Calculated properties

With r2SCAN, we obtain for tetragonal IrRh₆In (P4/mmm) (+3% axial strain in the [001] direction) a R(589 nm) of 76.77 %, a refractive index at 589 nm of 2.525, a refractive index at 193 nm of 0.916 and an extinction coefficient k at 193 nm of 1.910.
Calculations on tetragonal CuTa₂Sb₃ (P-4m2) with SOGGA yield a volume per atom of 19.1 Å³/atom.